{"formula": "Si dangling bond (backed by three O) with added F near the interface of nitrided SiO2 on Si(001)", "case": "z = 5.9 Å into amorphous SiO2, with z = 0 at interface 1", "xc": "HSE", "remark": "one site in one model", "net spin moment (charge state 0) [μB]": 0.00, "length of the F atom's shortest bond, to Si (charge state 0) [Å]": 1.576, "intrinsic atomic orbital (IAO) charge of the F atom (charge state 0) [e]": -0.54}